Simulation summary

According to r2SCAN, Mn7F16 (space group R-3) has a net magnetic moment of 0.00 μB per atom.